First-principles data

At the DFT (r2SCAN) level, CeZr7O16 [P-4m2] shows a crystal density of 6.19 g/cm3, a signed distance to the hull of all other phases (positive above) of 40 meV atom⁻¹ and an atomisation energy per atom of 7.42 eV per atom.